Calculations on Hf8Co4SnSb3 in Cm with HSE06 hybrid DFT yield a theoretical E_gap of 0.0 eV.
Calculations on a Si-on-P substitution in AlHPRb in P63mc (site fraction 1/18) with r2SCAN+rVV10 yield a ΔE_sub of 2.6 eV.
With DFT (PBEsol), we obtain for AuCaGaIn in C2/m a mean atomic volume of 21 Å3/atom.
Calculations on CrLaO3 in R-3c with DFT (PBEsol) yield a largest single-site spin moment (m_max) of 2.149 μ_B. As measured, CrLaO3 (perovskite, Pnma) has an ordered moment of 2.8 μB (for Cr).
With PBEsol+DMFT, we obtain for LaCo2 in P6/mmm a largest persistent d-electron local moment in the paramagnet of 0.520 μ_B and a max. instantaneous d moment of 1.517 μ_B.
With MACE-MPA-0 (machine-learned potential), we obtain for Hf3O4TiZr4 in P3m1 a bulk modulus of 183 GPa.
With r2SCAN meta-GGA, we obtain for a neutral Sn-on-Bi antisite in Bi2O6PbSn in R-3 (40-atom simulation cell, with respect to the elemental phases) (remark: doubtful: the cells may differ in a second way, such as a distortion that only some of them made, so their differences needn't come from the stated change) an E_f of -0.1 eV.
Calculations on NbNiTa in Fmmm with DFT (PBEsol) yield a theoretical E_gap of 0.0 eV.
With r2SCAN+SOC, we obtain for the (101) surface of ScTe4 in P4/mcc (9.7 Å film) an electron affinity χ of 4.8 eV.
Calculations on a neutral Pt vacancy defect (site 3 of 4) in In2MoPt9 in P4/mmm (24-atom simulation cell, with respect to the elemental phases) with r2SCAN meta-GGA yield an E_f of 1.1 eV.
With rVV10, we obtain for ZrSn2S2Se4 in C2/m (remark: without LO-TO splitting) a maximum zone-center phonon frequency (no LO-TO splitting) of 280 cm^-1.
With AM05, we obtain for Mg substituting for Bi (3-fold site) in pilsenite (Bi4Te3) in R-3m (1 in 16) (remark: doubtful: it includes the strain energy of another functional's geometry) a ΔE_sub of 0.5 eV.
With HSE06 hybrid DFT, we obtain for neutral interstitial Mg in In7Mg in Fm-3m (simulation box of 32 atoms) (remark: doubtful) a density of states within about 0.4 eV of the Fermi energy of 0.416 states/eV per atom.
Calculations on a neutral P vacancy defect in Al2P2Sr in P63/mmc (simulation box of 40 atoms) with DFT (PBEsol) (remark: doubtful: the moment doesn't fit the electron count, so bands are partly filled on this k-mesh) yield a net μ_spin per cell of 0.556 μ_B and a largest single-site spin moment (m_max) of 0.023 μ_B.
With WC, we obtain for Cd substituting for Ag in AgAl4 in I4/mmm (1 in 5) (remark: doubtful: it includes the strain energy of another functional's geometry) a ΔE_sub of 0.6 eV.
Calculations on the InPu (110) surface in P4/mmm (13.2 Å thin film) with DFT (PBEsol) yield a density of states within about 0.2 eV of the Fermi energy of 3.049 states/eV per atom, an electron spin polarization in an energy window around EF of 84.66 % and a largest single-site spin moment (m_max) of 5.194 μ_B.
Calculations on HfSnPt2Se8 in P2/m with r2SCAN+rVV10 yield an a of 6.395 Å, a lattice parameter b of 3.766 Å and a c-axis lattice parameter of 11.85 Å.
Calculations on a Cs-on-Ba substitution in BaGe2Sn2 in I4/mmm (site fraction 1/5) with r2SCAN+SOC yield a density of states within about 0.4 eV of the Fermi energy of 0.354 states/eV per atom.
With HSE06 hybrid DFT, we obtain for BaCu2In in R-3m a density of states within about 0.2 eV of the Fermi energy of 0.491 states/eV per atom and a mean Fermi velocity ⟨vF⟩ of 6.110 10⁵ m/s.
With HISS, we obtain for the (110) surface of ScHfIr2 in P4/mmm (6.6 Å film) a theoretical E_gap of 0.0 eV.
Calculations on the Cu2PdPt (110) surface in Fm-3m (8.4 Å thin film) with HISS+SOC yield a theoretical E_gap of 0.0 eV.
With r2SCAN meta-GGA, we obtain for Rb2GeClBr3 in Immm a mean atomic volume of 35 Å3/atom.
Calculations on Sc2GaBN4 in P1 with r2SCAN meta-GGA (remark: doubtful: a reported test of magnetic order or of stability may not show what is said of it) yield a theoretical E_gap of 2.1 eV.
Calculations on AgCd2Sc3 in P4/mmm with r2SCAN meta-GGA yield an a of 3.470 Å, a c-axis lattice parameter of 10.56 Å, a mass per unit volume of 6.105 g cm⁻³, a mean NN distance of 3.001 Å and a mean Cd–neighbor distance (14 nearest neighbors) of 3.237 Å.
With HSE06 hybrid DFT, we obtain for Ag2BaSb2 in P4/nmm a theoretical E_gap of 0.0 eV.
Calculations on an Ag-on-Ge substitution in orthorhombic perovskite GeO3Zn (site fraction 1/8) with r2SCAN meta-GGA yield a net μ_spin per cell of 1 μ_B and a largest single-site spin moment (m_max) of 0.325 μ_B.
Calculations on Ba2Bi3O2Sr4 in I4/mmm with WC yield a mean atomic volume of 32 Å3/atom.
Calculations on LuTeH in P-6m2 with DFT (PBEsol) (remark: doubtful) yield an effective mass of electrons of 0.28 mₑ.
With HSE06 hybrid DFT, we obtain for a Na-on-Mg substitution in AuCuMgO4 in Imma (site fraction 1/4) (remark: doubtful: it includes the strain energy of another functional's geometry) a ΔE_sub of 4.2 eV.
Calculations on the (010) surface of CoPTe in P21/c (14.4 Å film) with r2SCAN meta-GGA yield a mean NN distance of 2.293 Å, a slab thickness between the outermost nuclei of 13.43 Å and a minimum nearest-neighbour distance of 2.095 Å.
Calculations on a neutral Al-on-Cu antisite in Al2Cu2HfPd2Zr in P-4m2 (32-atom simulation cell, with respect to the elemental phases) with r2SCAN+SOC (remark: doubtful: it includes the strain energy of another functional's geometry) yield an E_f of 0.0 eV.
With MS0, we obtain for a neutral Ti-on-Zn antisite (next to 3 Ti and 8 Zn) in TiZn6 in R-3m (28-atom cell, Zn-rich) (remark: doubtful: it includes the strain energy of another functional's geometry) an E_f of 1.8 eV.